First-principles data

r2SCAN+rVV10 gives Ca3SbI3 in I4132 a bulk modulus of 23 GPa.
r2SCAN meta-GGA gives PrCuAl₃ in I4mm, No. 107 (remark: 4f moments left out) a net moment of 0.00 μB/atom.
r2SCAN+rVV10 with HSE06 band edges predicts that Fm3̄m AgBr(100) covered by F4̄3m AlSb(100) has a valence offset (film less substrate) of 0.779 eV and a conduction offset (film less substrate) of 0.389 eV.
r2SCAN with HSE06 band edges predicts that Pd on InAlAs2(110) (remark: this method failed a lab check: a barrier's change between two contacts on one III–V crystal; this method failed a lab check: a barrier's change between two nitrides or other such compounds on Si or Ge) has an electron barrier of 0.626 eV and a hole barrier of 0.734 eV.